With GGA-PBEsol, we obtain for monoclinic CoGe (+1.5% shear strain between [010] and [100]) an electronic DOS in a window of about ±0.2 eV centered on the Fermi energy of 0.564 states/eV per atom, a strain energy of 0.988 meV atom⁻¹ and a shear stress of 1.641 GPa. With r²SCAN, we obtain for D023 ZrAl3 an electronic DOS in a window of about ±0.2 eV centered on the Fermi energy of 0.253 states/eV per atom.